{"compound": "Zr-substitutional Mo in freestanding ML 1T-ZrS2", "method": "rev-vdW-DF2", "remark": "a lower bound, as the guest's own compounds aren't counted; not checked against measurements", "formation energy when neutral (Zr-rich, with Mo from bcc Mo) [eV]": 3.95, "formation energy when neutral (S-rich, with Mo from bcc Mo) [eV]": -0.75}